DFT results

## thallium metal (space group Im-3m), r2SCAN-relaxed structure
PBEsol + Boltzmann transport with a constant mean free path results
remark: not checked against measurements; the lattice has imaginary phonons at 295 K in one or more functionals
transverse orbital magnetoresistance Δρ/ρ at Bλ = 100 T nm (averaged over three axes): 0.81 %
transverse orbital magnetoresistance Δρ/ρ at Bλ = 1000 T nm (averaged over three axes): 21 %
longitudinal orbital magnetoresistance Δρ/ρ at Bℓ = 100 T nm, averaged over three axes: 0.66 %
longitudinal orbital magnetoresistance Δρ/ρ at Bℓ = 1000 T nm, averaged over three axes: 11 %

## Nb3Te4 (space group P63/m), r2SCAN structure
LAK + Boltzmann transport with a constant mean free path results
remark: not checked against measurements; without dispersion, so weakly bound layers or chains may lie too far apart
transverse orbital magnetoresistance Δρ/ρ at Bλ = 100 T nm (averaged over three axes): 2.0 %
transverse orbital magnetoresistance Δρ/ρ at Bλ = 1000 T nm (averaged over three axes): 83 %
longitudinal orbital magnetoresistance Δρ/ρ at Bℓ = 100 T nm, averaged over three axes: 1.0 %
longitudinal orbital magnetoresistance Δρ/ρ at Bℓ = 1000 T nm, averaged over three axes: 26 %

## Li3Tl (space group Fm-3m), r2SCAN-relaxed structure
HSE06 + Boltzmann transport with a constant mean free path results
remark: not checked against measurements
transverse orbital magnetoresistance Δρ/ρ at Bλ = 100 T nm (averaged over three axes): 0.46 %
transverse orbital magnetoresistance Δρ/ρ at Bλ = 1000 T nm (averaged over three axes): 18 %
longitudinal orbital magnetoresistance Δρ/ρ at Bℓ = 100 T nm, averaged over three axes: 0.30 %
longitudinal orbital magnetoresistance Δρ/ρ at Bℓ = 1000 T nm, averaged over three axes: 9.8 %

## TlMo3Te3 (space group P63/m), r2SCAN-relaxed structure
r2SCAN + Boltzmann transport with a constant mean free path results
remark: not checked against measurements; without dispersion, so weakly bound layers or chains may lie too far apart; its Fermi surface is small, so slight doping could change this greatly
transverse orbital magnetoresistance Δρ/ρ at Bλ = 100 T nm (averaged over three axes): 0.80 %
transverse orbital magnetoresistance Δρ/ρ at Bλ = 1000 T nm (averaged over three axes): 58 %
longitudinal orbital magnetoresistance Δρ/ρ at Bℓ = 100 T nm, averaged over three axes: 0.50 %
longitudinal orbital magnetoresistance Δρ/ρ at Bℓ = 1000 T nm, averaged over three axes: 30 %

## LuCuSi (space group P63/mmc), r2SCAN structure
r2SCAN + Boltzmann transport with a constant mean free path results
remark: not checked against measurements
transverse orbital magnetoresistance Δρ/ρ at Bλ = 100 T nm (averaged over three axes): 2.2 %
transverse orbital magnetoresistance Δρ/ρ at Bλ = 1000 T nm (averaged over three axes): 68 %
longitudinal orbital magnetoresistance Δρ/ρ at Bℓ = 100 T nm, averaged over three axes: 0.39 %
longitudinal orbital magnetoresistance Δρ/ρ at Bℓ = 1000 T nm, averaged over three axes: 7.8 %

## Sc5Ge3 (space group P63/mcm), r2SCAN-relaxed structure
r2SCAN with spin–orbit coupling + Boltzmann transport with a constant mean free path results
remark: not checked against measurements
transverse orbital magnetoresistance Δρ/ρ at Bλ = 100 T nm (averaged over three axes): 1.9 %
transverse orbital magnetoresistance Δρ/ρ at Bλ = 1000 T nm (averaged over three axes): 46 %
longitudinal orbital magnetoresistance Δρ/ρ at Bℓ = 100 T nm, averaged over three axes: 0.72 %
longitudinal orbital magnetoresistance Δρ/ρ at Bℓ = 1000 T nm, averaged over three axes: 14 %

## Re3B (space group Cmcm), r²SCAN geometry, a < c < b setting
LAK + Boltzmann transport with a constant mean free path results
remark: not checked against measurements
transverse orbital magnetoresistance Δρ/ρ at Bλ = 100 T nm (averaged over three axes): 2.2 %
transverse orbital magnetoresistance Δρ/ρ at Bλ = 1000 T nm (averaged over three axes): 39 %
longitudinal orbital magnetoresistance Δρ/ρ at Bℓ = 100 T nm, averaged over three axes: 1.2 %
longitudinal orbital magnetoresistance Δρ/ρ at Bℓ = 1000 T nm, averaged over three axes: 18 %

## Lu3Ni7B2 (space group P63/mmc), r2SCAN-relaxed structure
LAK + Boltzmann transport with a constant mean free path results
remark: not checked against measurements
transverse orbital magnetoresistance Δρ/ρ at Bλ = 100 T nm (averaged over three axes): 2.3 %
transverse orbital magnetoresistance Δρ/ρ at Bλ = 1000 T nm (averaged over three axes): 50 %
longitudinal orbital magnetoresistance Δρ/ρ at Bℓ = 100 T nm, averaged over three axes: 1.0 %
longitudinal orbital magnetoresistance Δρ/ρ at Bℓ = 1000 T nm, averaged over three axes: 18 %

## 1T-hafnium(IV) telluride, r2SCAN-relaxed structure
LAK + Boltzmann transport with a constant mean free path results
remark: not checked against measurements; without dispersion, so weakly bound layers or chains may lie too far apart; its Fermi surface is small, so slight doping could change this greatly; it has a gap, or nearly one, in some functional, so may be no metal; the lattice has imaginary phonons at 295 K in one or more functionals
transverse orbital magnetoresistance Δρ/ρ at Bλ = 100 T nm (averaged over three axes): 6.9 %
transverse orbital magnetoresistance Δρ/ρ at Bλ = 1000 T nm (averaged over three axes): 270 %
longitudinal orbital magnetoresistance Δρ/ρ at Bℓ = 100 T nm, averaged over three axes: 1.6 %
longitudinal orbital magnetoresistance Δρ/ρ at Bℓ = 1000 T nm, averaged over three axes: 22 %

## YPt2B (space group P6222), r2SCAN-relaxed structure
r2SCAN + Boltzmann transport with a constant mean free path results
remark: not checked against measurements
transverse orbital magnetoresistance Δρ/ρ at Bλ = 100 T nm (averaged over three axes): 2.4 %
transverse orbital magnetoresistance Δρ/ρ at Bλ = 1000 T nm (averaged over three axes): 87 %
longitudinal orbital magnetoresistance Δρ/ρ at Bℓ = 100 T nm, averaged over three axes: 0.68 %
longitudinal orbital magnetoresistance Δρ/ρ at Bℓ = 1000 T nm, averaged over three axes: 13 %

## Hf2Ni2Sn (space group P42/mnm), r2SCAN-relaxed structure
r2SCAN + Boltzmann transport with a constant mean free path results
remark: not checked against measurements
transverse orbital magnetoresistance Δρ/ρ at Bλ = 100 T nm (averaged over three axes): 2.5 %
transverse orbital magnetoresistance Δρ/ρ at Bλ = 1000 T nm (averaged over three axes): 67 %
longitudinal orbital magnetoresistance Δρ/ρ at Bℓ = 100 T nm, averaged over three axes: 0.93 %
longitudinal orbital magnetoresistance Δρ/ρ at Bℓ = 1000 T nm, averaged over three axes: 18 %

## thiospinel CuZr2S4, r2SCAN-relaxed structure
r2SCAN with spin–orbit coupling + Boltzmann transport with a constant mean free path results
remark: not checked against measurements
transverse orbital magnetoresistance Δρ/ρ at Bλ = 100 T nm (averaged over three axes): 0.49 %
transverse orbital magnetoresistance Δρ/ρ at Bλ = 1000 T nm (averaged over three axes): 18 %
longitudinal orbital magnetoresistance Δρ/ρ at Bℓ = 100 T nm, averaged over three axes: 0.046 %
longitudinal orbital magnetoresistance Δρ/ρ at Bℓ = 1000 T nm, averaged over three axes: 1.2 %

## Ta5Ge3B (space group P63/mcm), r2SCAN-relaxed structure
r2SCAN + Boltzmann transport with a constant mean free path results
remark: not checked against measurements
transverse orbital magnetoresistance Δρ/ρ at Bλ = 100 T nm (averaged over three axes): 4.3 %
transverse orbital magnetoresistance Δρ/ρ at Bλ = 1000 T nm (averaged over three axes): 94 %
longitudinal orbital magnetoresistance Δρ/ρ at Bℓ = 100 T nm, averaged over three axes: 2.2 %
longitudinal orbital magnetoresistance Δρ/ρ at Bℓ = 1000 T nm, averaged over three axes: 30 %

## BaZnSi (space group P63/mmc), r2SCAN structure
r2SCAN with spin–orbit coupling + Boltzmann transport with a constant mean free path results
remark: not checked against measurements
transverse orbital magnetoresistance Δρ/ρ at Bλ = 100 T nm (averaged over three axes): 2.0 %
transverse orbital magnetoresistance Δρ/ρ at Bλ = 1000 T nm (averaged over three axes): 62 %
longitudinal orbital magnetoresistance Δρ/ρ at Bℓ = 100 T nm, averaged over three axes: 0.13 %
longitudinal orbital magnetoresistance Δρ/ρ at Bℓ = 1000 T nm, averaged over three axes: 3.8 %

## NbNiTe5 (space group Cmcm), r2SCAN-relaxed structure, a < b < c
PBEsol + Boltzmann transport with a constant mean free path results
remark: not checked against measurements; without dispersion, so weakly bound layers or chains may lie too far apart
transverse orbital magnetoresistance Δρ/ρ at Bλ = 100 T nm (averaged over three axes): 2.7 %
transverse orbital magnetoresistance Δρ/ρ at Bλ = 1000 T nm (averaged over three axes): 69 %
longitudinal orbital magnetoresistance Δρ/ρ at Bℓ = 100 T nm, averaged over three axes: 0.75 %
longitudinal orbital magnetoresistance Δρ/ρ at Bℓ = 1000 T nm, averaged over three axes: 11 %

## ditungsten nitride (space group I41/amd), r2SCAN-relaxed structure
LAK + Boltzmann transport with a constant mean free path results
remark: not checked against measurements; the lattice has imaginary phonons at 295 K in one or more functionals
transverse orbital magnetoresistance Δρ/ρ at Bλ = 100 T nm (averaged over three axes): 1.0 %
transverse orbital magnetoresistance Δρ/ρ at Bλ = 1000 T nm (averaged over three axes): 37 %
longitudinal orbital magnetoresistance Δρ/ρ at Bℓ = 100 T nm, averaged over three axes: 0.47 %
longitudinal orbital magnetoresistance Δρ/ρ at Bℓ = 1000 T nm, averaged over three axes: 15 %